Simulation summary

MgSe [P42/mnm] (at 1.5 GPa) was studied in r2SCAN0, where its calculated energy band gap equals 4.78 eV. Measurements on MgSe (zincblende, F-43m) at ambient pressure find a band gap of 4.0 eV.
Ga2Ge [C2/m] was studied in PET-OMAD-S (machine-learned potential) (remark: doubtful: the cells may differ in a second way, such as a distortion that only some of them made, so their differences needn't come from the stated change), where its heat of formation equals 0.10 eV/atom.
AlGa2PAs2 [I-4m2] ([100] axis strained uniaxially by +1%) was studied in DFT (PBEsol) (remark: without LO-TO splitting), where its highest phonon wavenumber at q = 0 (without LO–TO splitting) equals 383 cm⁻¹.
Ta5Pt [Cmmm] was studied in PET-MAD-S 1.6 (machine-learned potential), where its modulus of rigidity (Hill average) equals 57.27 GPa, its Young's modulus E in the Hill approximation equals 154.3 GPa, its νH equals 0.347, its longitudinal sound velocity vl (polycrystalline) equals 3.739 km s⁻¹, its polycrystalline shear wave velocity equals 1.810 km s⁻¹ and its Debye temperature ΘD from the average sound velocity equals 233.7 K.
Mg3RhGa2 [Immm] ([100] axis strained uniaxially by +2%) was studied in DFT (PBEsol), where its lowest zone-centre optic mode frequency (negative when imaginary) equals 78.62 cm⁻¹.
Within PET-OMat-S (machine-learned potential), Sr2Au2PAs [P-6m2] is found to have a heat of formation of -0.91 eV/atom.
Within DFT (PBEsol), wurtzite cadmium sulfide is found to have a calculated direct band gap of 1.094 eV. Experiment gives it a band gap of 2.42 eV (hexagonal).
Si3C [R3m] was studied in vdW-DF2, where its density of states within about 0.2 eV of the Fermi energy equals 0.067 states/eV per atom.